Simulation summary

[PBEsol on r²SCAN geometries] excess La atom dissolved in methylated organosilicate (SiCOH), one –CH3 per Si, charge state q = +1, electron chemical potential at midgap, average over the cells' most stable sites (remark: not checked against measurements; the glass is a bond-switching model): dissolution energy relative to bulk La = -0.26 eV, solution energy relative to a free lanthanum atom = -5.00 eV